DFT results

HgCdSi2As4 in No. 7 | r2SCAN | r2SCAN electronic dielectric constant: 12.74
Li4Ca3Si2N6 in No. 12 | r2SCAN | r2SCAN electronic dielectric constant: 4.61
Ge2S3 in P-31m | r2SCAN | r2SCAN electronic dielectric constant: 5.11
LiSr2Zn2GaN4 in No. 11 | r2SCAN | r2SCAN electronic dielectric constant: 6.34